r2SCAN+rVV10 shifted to the HSE06 gap gives triclinic C22H16O (No. 2) a calculated onset energy in excess of the band gap E_g of 0.00 eV, a photon energy at which the direct absorption coefficient reaches 10 μm⁻¹ of 2.76 eV, an α_dir(589 nm) of 0.00 per μm and a maximum theoretical PV efficiency for a 0.5-micrometer-thick absorber (direct absorption only) of 7.5 %.
r2SCAN predicts that cubic Pb4Os6O19 (No. 197) has an Os spin moment magnitude (with SOC) of 0.46 μ_B.